{"compound": "ferroelectric Pca2_1 Hf0.5Zr0.5O2(001) film sandwiched between O-terminated RuO2(100) electrodes under short-circuit conditions", "system": "8 cation planes thick, ordered alloy, rutile RuO2 strained to fit the film, abrupt single-domain model, polarization counted from cubic fluorite, with 1/2 O removed and 1/2 F added for each outermost cation at its top interface, polarized toward the top interface, planes counted from the interface that the polarization points away from", "method": "r2SCAN+rVV10", "remark": "not checked against measurements; an electrode reconstructed", "out-of-plane polar cation–anion displacement in cation layer 2 [angstrom]": 0.16, "out-of-plane polar cation–anion displacement in cation layer 3 [angstrom]": 0.21, "out-of-plane polar cation–anion displacement in cation layer 4 [angstrom]": 0.22, "out-of-plane polar cation–anion displacement in cation layer 5 [angstrom]": 0.22, "out-of-plane polar cation–anion displacement in cation layer 6 [angstrom]": 0.22, "out-of-plane polar cation–anion displacement in cation layer 7 [angstrom]": 0.22}
{"compound": "ferroelectric Pca2_1 HfO2(001) film sandwiched between Ti-terminated TiN(111) electrodes under short-circuit conditions", "system": "8 cation planes thick, rock-salt TiN strained to fit the film, abrupt single-domain model, polarization counted from cubic fluorite, with 1 O removed for each outermost cation at its top interface, polarized away from the top interface, planes counted from the interface that the polarization points away from", "method": "r2SCAN+rVV10", "remark": "not checked against measurements", "out-of-plane polar cation–anion displacement in cation layer 2 [angstrom]": 0.26, "out-of-plane polar cation–anion displacement in cation layer 3 [angstrom]": 0.28, "out-of-plane polar cation–anion displacement in cation layer 4 [angstrom]": 0.28, "out-of-plane polar cation–anion displacement in cation layer 5 [angstrom]": 0.29, "out-of-plane polar cation–anion displacement in cation layer 6 [angstrom]": 0.28, "out-of-plane polar cation–anion displacement in cation layer 7 [angstrom]": 0.28}